DFT results

cubic sodium nickel fluoride NaNiF<sub>3</sub> (space group Pm-3m)
functional: r²SCAN+U
magnetic moment per atom: 0.00 μB/atom
measured: NaNiF3 (phase not stated): saturation moment per atom = 0.0118 μB (in a saturating field, 77 K, weak ferromagnetic moment of canted antiferromagnet)

orthorhombic tantalum tungsten boride TaWB<sub>3</sub> (space group Cmcm)
functional: DFT-PBEsol
magnetic moment per atom: 0.00 μB/atom

hexagonal zirconium rhodium silicide ZrRh<sub>6</sub>Si<sub>4</sub> (space group P-6m2)
functional: DFT-r2SCAN
V/N: 14.1 Å³/atom

orthorhombic cesium calcium bromide CsCaBr<sub>3</sub> (space group Pnma)
functional: r²SCAN+rVV10
V/N: 36.0 Å³/atom